Formula, Symmetry, System, Method, Median free path (heat carriers) [nm], Median speed (heat carriers) [km/s], Median lifetime (heat carriers) [ps]
tetragonal La₂Ni₂O₅, P4₂/m, calculated at 600 K, r²SCAN+U, 27, 3.0, 8.4
orthorhombic Mn₂SnS₄, Cmmm, calculated at 300 K, DFT (r2SCAN), 27, 2.8, 8.1